{"compound": "PbGa2O5", "space_group": "Cmcm", "method": "HSE06", "heat of formation [eV/atom]": -1.4}
{"compound": "Cs2SiAs2", "space_group": "Ibam", "method": "HSE06", "calculated bandgap energy [eV]": 1.8}